Simulation summary

| compound | symmetry | theory | E_f [eV atom⁻¹] |
|---|---|---|---|
| trigonal MnFe2Ni9 | P-3m1, trigonal | SevenNet-0 (machine-learned potential) | -0.05 |
| monoclinic Ge3Sn | C2/m, monoclinic | PET-MAD-S 1.6 (machine-learned potential) | 0.07 |